Simulation summary

[GGA-PBE] 3R-MoS2 (space group R3m): computed smallest direct gap = 1.775 eV
[DFT-LDA] WMoN2 (space group P63/mmc, No. 194): density of states within about 0.2 eV of the Fermi level = 0.362 states/eV per atom